Simulation summary

When Ir2TeSeF2 (P3m1) (superlattice, 1/1 stacking) is calculated with r²SCAN+D3(BJ), the hole effective mass (harmonic mean over directions) is 0.593 m₀.
We ran DFT-PBEsol on chalcopyrite MgSiP2 and found that its hole effective mass (harmonic mean over directions) is 0.340 m₀.